## low-density a-InGaZnO₄ (ρ = 5.53 g/cm³), Zn atom (bonded to 4 O; 3.34 Å from the defect) at interstitial H (charge -1; as H on metal; nearest metals In at 1.9 Å, In at 2.0 Å, Zn at 2.2 Å, Ga at 3.2 Å and Zn at 3.3 Å)
HSE06 on r2SCAN geometries results
remark: such values missed their lab check; a learned potential made the glass; usually not the lowest form at this charge
electric quadrupole interaction constant C_Q(⁶⁷Zn): 42.4 MHz